Simulation summary

crystal, symmetry, case, method, remark, result
wurtzite GaN, P63mc, "Mn on Ga's site next to a vacancy of Ga, charge +1, spin 2, about C1 symmetry, nucleus: Mn with 4 N at 1.68 to 1.86 Å, part of the defect and with the most spin", r²SCAN on HSE06 geometries, not checked against measurements; a state with opposed spins is lower; the ground state is unsure, nuclear quadrupole coupling constant of ⁵⁵Mn -26.8 MHz
gaseous Y(NMe2)(OH), -, name: (dimethylamido)(hydroxo)yttrium, ωB97M-V//ωB97X-D3(BJ), not checked against measurements, adiabatic ionization potential 5.28 eV
Sn–N bond scission by HF(aq) in the Sn(OH)₃-NHSn(OH)₃ cluster model of an oxidized Sn nitride surface, -, "3 further explicit waters, etchant at 1 mol/L, a path on which the metal first binds the new group", ωB97M-V/SMD//B3LYP-D4, "this method missed its lab check; the metal has fewer neighbors than in many solids, so may react far more easily than its film; the metal may hold too few waters; ωB97M-V's barriers on metals are below measured ones; forms with a further bridge, which can be much lower, were left out", gas-phase electronic component of the free-energy barrier at 25 °C 106.1 kJ/mol; continuum solvation contribution to ΔG‡ at 25 °C -37.7 kJ/mol; ZPE correction to the activation free energy at 25 °C -1.3 kJ/mol; thermal enthalpy contribution to the Gibbs free energy of activation at 25 °C -1.7 kJ/mol; -TΔS term in the Gibbs free energy barrier at 25 °C 3.9 kJ/mol
a-In–Ga–Zn–O with cation ratio In:Ga:Zn = 1:3:6, -, "O atom (bonded to 1 In and 3 Zn; 2.65 Å from the defect) at an O vacancy holding two H (charge +2; as one H on metal and a hydroxyl; the missing O was bonded to 3 In and 1 Zn; nearest metals In at 2.2 Å, In at 2.4 Å, Zn at 2.5 Å, In at 3.1 Å and In at 3.2 Å)", HSE06 on r²SCAN geometries, such values missed their lab check; a learned potential made the glass, C_Q(¹⁷O) -2.53 MHz
H-covered Ge(110) with one adatom bound to each topmost Ge, -, "etch step (*Ge)Ge(OH)3 + H2O(g) + NH3(g) → *GeH + Ge(OH)4(g) + NH3(g) (H2O breaking the last Ge-Ge back bond, with NH3 as the proton's relay; once the site has reacted with 2 H2O), 1.36 nm² cell", RPBE//r²SCAN+rVV10, not checked against measurements; may include the relief of strain in an etched pit, reaction energy from separated reactants to separated products -1.77 eV; final-state energy relative to the separated reactants (products still adsorbed) -1.40 eV; desorption energy E_des of both gas-phase products -0.36 eV
gaseous Mn(hmds)2(thf)2, -, "from the crystal with space group P21/c, 4 formula units per primitive cell", rev-vdW-DF2, -, total dipole moment 7.37 D; average Mn–N bond length 1.995 angstrom; average Mn–O bond length 2.272 angstrom
WOF3 adsorbed on Si-terminated tetragonal WSi2(112) precovered with 12.9 O per nm², -, 1.24 nm² cell, rev-vdW-DF2, "this method missed its lab check on clean surfaces; the surface itself rearranges; the layer rearranges into a higher form than its reference, and a lower one may exist; may include a further rebuilding of the surface", adsorption energy ΔE_ads (exothermic negative) -1.97 eV
"hydroxyl-terminated MgO(111) slab with 13.1 bridging OH per nm², modified by substituting Br for 3.3 OH per nm²", -, "reaction OH(surface) + HBr(g) → Br(surface) + H2O(g), 0.92 nm² cell", HSE06//r²SCAN+rVV10, not checked against measurements, "mean reaction energy between zero coverage and this coverage -0.10 eV; incremental reaction energy, averaged from 1.1 per nm² up to this coverage 0.06 eV"
aluminum nitride, -, "(Zn_Al + O_N) complex, charge +1, spin 1/2, about Cs symmetry, nucleus: Al with 4 N at 1.87 to 1.91 Å, 1.91 Å from the atom with the most spin", HSE06 hybrid DFT, the isotropic part lacks core polarization, ²⁷Al isotropic hyperfine coupling constant -22.1 MHz; ²⁷Al anisotropic hyperfine constant b (A∥ = a + 2b) 1.43 MHz
a-In–Ga–Zn–O with cation ratio In:Ga:Zn = 5:1:6, -, "In atom (bonded to 5 O; to 6 O without the defect; 3.44 Å from the defect) at an O vacancy with one H 2.0 Å away (charge -1; as H on metal; the missing O was bonded to 1 In, 1 Ga and 1 Zn; the metals nearest to the vacant site are Zn at 1.6 Å, Ga at 1.7 Å, In at 2.3 Å, Zn at 3.4 Å and In at 3.4 Å)", r2SCAN meta-GGA, "such values missed their lab check, which had only other elements; a learned potential made the glass; it may ionize in a larger cell; metals trap two of the electrons, and in HSE06 such forms are almost never as stable as charge +1", ¹¹⁵In quadrupolar coupling constant C_Q -267 MHz; EFG asymmetry parameter η 0.82
gaseous Fe(CO)3(NMe3), -, name: tricarbonyl(trimethylamine)iron, G0W0@ωB97X-D3(BJ)//ωB97X-D3(BJ), not checked against measurements, "binding energy of occupied level 1, counted from the highest, with levels of like energy grouped 6.6 eV; binding energy of occupied level 2, counted from the highest, with levels of like energy grouped 6.9 eV; binding energy of occupied level 3, counted from the highest, with levels of like energy grouped 7.4 eV; binding energy of occupied level 4, counted from the highest, with levels of like energy grouped 7.8 eV; binding energy of occupied level 5, counted from the highest, with levels of like energy grouped 8.3 eV; binding energy of occupied level 6, counted from the highest, with levels of like energy grouped 11.1 eV"
Ti₃AlC(001)/m-HfO₂(001)/Ti₃AlC(001) MIM structure, -, O atom (bonded to 2 Hf at 1.97 to 2.04 Å and 1 La at 2.41 Å; bonded to the added La; 2.7 Å into the monoclinic HfO2(001) from the electrode's outer plane) at La on Ti's site (0.5 Å outside the electrode's outer plane) in a stack, PBEsol ΔSCF on r²SCAN geometries, atoms' shifts narrowly missed their lab check; one small model of the interface; atoms move off their sites; the stack's own moments are left out, ΔE_B(O 1s) relative to the same atom in the defect-free system -0.24 eV; initial-state O 1s binding energy shift relative to the same atom in the defect-free structure -0.32 eV; final-state (screening) contribution to the O 1s binding energy shift relative to the same atom in the defect-free structure 0.08 eV